Task: estimate the GW (G0W0 from PBE) result for Rh2O3(II)-type indium oxide (+0.75% uniaxial strain along [010]).
Answer: calculated band-gap energy 1.83 eV
Experimentally, unstrained In2O3 (bixbyite, Ia-3) has an optical gap of 3.71 eV.

Task: estimate the DFT-r2SCAN result for ZrNbMoP3 (R3) (on the lattice of TaNbMoP3).
Answer: electronic DOS in a window of about ±0.2 eV centered on the Fermi energy 0.159 states/eV per atom

Q: What does DFT-PBEsol give for ordered Ba<sub>0.5</sub>Sr<sub>0.5</sub>CuCrAs<sub>2</sub> (C222)?
A: The ΔH<sub>mix</sub> relative to BaCuCrAs<sub>2</sub> (I-4m2) and SrCuCrAs<sub>2</sub> (I-4m2) is 4.811 meV atom⁻¹, the polycrystalline Poisson's ratio ν (Hill average) is 0.302, the polycrystalline longitudinal sound velocity is 4.058 km s⁻¹, the speed of sound (shear waves, polycrystal) is 2.160 km s⁻¹ and the Debye temperature derived from elastic moduli is 263.8 K.

Q: What does WC give for La<sub>2</sub>P (Pnnm)?
A: The E<sub>f</sub> is -0.95 eV per atom.

Task: estimate the optB86b-vdW result for HfMgPtZn (F-43m) (+1.5% biaxial strain in the (001) plane, other dimensions held).
Answer: electronic DOS in a window of about ±0.2 eV centered on the Fermi energy 0.480 states/eV per atom, average Fermi velocity 4.395 10⁵ m/s, energy difference ΔE with respect to the unstrained lattice 6.059 meV atom⁻¹ and average in-plane stress (tensile positive) 3.829 GPa

Q: What does OFR2 give for CoCu<sub>2</sub>InSe<sub>4</sub> (I-42m)?
A: The electronic DOS in a window of about ±0.2 eV centered on the Fermi energy is 0.464 states/eV per atom, the spin polarisation in the vicinity of the Fermi level is 46.14 % and the maximum atom-resolved spin moment is 2.057 μB.

Task: estimate the DFT-r2SCAN result for ordered In<sub>0.5</sub>Al<sub>0.5</sub>Ge (P4/mmm).
Answer: E<sub>f</sub> 0.28 eV per atom

Q: What does DFT (LDA) give for SrPb2S3 (P-3m1) (on the lattice of SrPb2Se3)?
A: The calculated direct gap E<sub>g</sub>,dir is 1.162 eV.

Task: estimate the DFT-r2SCAN result for AsB<sub>4</sub>NP<sub>2</sub> (R3m).
Answer: volume per atom 10.8 A^3/atom

Q: What does DFT-PBEsol give for Ca<sub>2</sub>HSb (P4/nmm)?
A: The hole eff. mass (directional harmonic avg.) is 0.411 mₑ, the G<sub>Hill</sub> is 33.65 GPa, the polycrystalline Young's modulus (Hill) is 80.93 GPa, the elastic stiffness constant C<sub>11</sub> is 85.02 GPa and the elastic stiffness constant C<sub>12</sub> is 27.57 GPa.

Task: estimate the SCAN+rVV10 result for InMg<sub>2</sub>Rh<sub>4</sub>Zr (P4/mmm) (remark: doubtful: the average over energy may be far from the value at the Fermi level itself, and can even change the other way).
Answer: electronic DOS in a window of about ±0.2 eV centered on the Fermi energy 0.214 states/eV per atom

Task: estimate the DFT-HSE06 result for AuGe<sub>2</sub>NiY (I-4m2) (on the lattice of YCuNiGe2).
Answer: calculated band-gap energy 0.00 eV